Computed values

low-density SiO2 glass, one CO molecule, single-cell bottleneck in a ring containing 9 silicon and 9 oxygen atoms, center-to-nearest-atom distance 2.6 Å in the pristine glass, closest approach 2.75 Å between C and O; PBE0-D3(BJ) on r2SCAN+rVV10 geometries (remark: not checked against measurements; the glass is a bond-switching model); ETS − E_gas for permeation (TS: highest point of the easiest path through the glass, gas: free-gas reference state): -0.09 eV; energy barrier for diffusion along the easiest path through the glass (highest point minus lowest-energy site): 0.21 eV